Calculations on Mg on In's site in ZnInGaO4 [R3m] (ordered model, charge -1, no free-carrier scattering, 1e20 defects/cm³) with HSE06 (partly with r²SCAN force constants) + T-matrix and Boltzmann transport (remark: the same calculation in r2SCAN missed its lab check on dopants that give free carriers; the defect's scattering is probably a little low; the real, disordered material conducts heat much less well) yield a lattice thermal conductivity at 300 K (perpendicular to c) of 25.7 W/(m K) and a lattice thermal conductivity at 300 K (along c) of 18.6 W/(m K).